crystal; symmetry; functional; atomic volume [A^3/atom]
WVSi2; P-6m2; r²SCAN; 14